Simulation summary

[r²SCAN+rVV10] gadolinium-doped zinc blende Al₀.₇₅Sc₀.₂₅N, 12.5 at.% on the cation sublattice, zero pressure, one Al₃₀Sc₁₂Gd₆N₄₈ SQS: average Bader charge of Al = 2.48 e, average Bader charge of Sc = 1.86 e, average Bader charge of Gd = 1.84 e, average Bader charge of N = -2.24 e
[r²SCAN+rVV10] vacancy-compensated Al-doped HfO₂ (monoclinic, P21/c) with 6.25% Al on cation sites and 1.56% vacancies on O sites, zero pressure, one Hf₃₀Al₂O₆₃ SQS: average Bader charge of Al = 2.59 e, average Bader charge of Hf = 2.72 e, average Bader charge of O = -1.38 e